First-principles data

Calculations on a Sb<sub>As</sub> center (site 1 of 5) in monoclinic Al<sub>4</sub>Ga<sub>2</sub>PAs<sub>5</sub> [Cm] (1 in 15) with PBEsol yield a ΔE<sub>sub</sub> of 0.9 eV.

Calculations on a Ni<sub>Rh</sub> center in tetragonal RhLi<sub>4</sub>H<sub>4</sub> [I4/m] (1 in 4) with r²SCAN (remark: doubtful: it includes the strain energy of another functional's geometry) yield a ΔE<sub>sub</sub> of 1.2 eV.

Calculations on Ta substituting for Nb (next to 4 S and 2 Se) in NbWSSe3 [Pmm2] (1 in 4) with r²SCAN+rVV10+SOC (remark: doubtful: it includes the strain energy of another functional's geometry) yield a ΔE<sub>sub</sub> of 0.1 eV.

Calculations on a Bi<sub>Te</sub> center (site 2 of 2) in trigonal Zr<sub>2</sub>SSe<sub>2</sub>Te [P3m1] (1 in 8) with MACE-MPA-0 (machine-learned potential) (remark: doubtful: it includes the strain energy of another functional's geometry) yield a ΔE<sub>sub</sub> of 0.7 eV.

Calculations on a Bi<sub>Zn</sub> center in rhombohedral Zn<sub>2</sub>Mg<sub>3</sub>O<sub>5</sub> [R-3m] (1 in 14) with vdW-DF (remark: doubtful: it includes the strain energy of another functional's geometry) yield a ΔE<sub>sub</sub> of 4.5 eV.

With PBEsol, we obtain for a H<sub>O</sub> center (next to 3 Mg and 1 Zn) in trigonal Zn<sub>2</sub>MgO<sub>3</sub> [P3m1] (1 in 12) a ΔE<sub>sub</sub> of 5.4 eV.

Calculations on Cu-site Ag (site 2 of 2) in MgCuO2 [P2_1/m] (1 in 8) with r²SCAN yield a ΔE<sub>sub</sub> of 1.1 eV.

With PBE+rVV10L, we obtain for S substituting for N (site 2 of 8) in TiGe3Si2N8 [Pm] (1 in 24) (remark: doubtful: it includes the strain energy of another functional's geometry) a ΔE<sub>sub</sub> of 2.3 eV.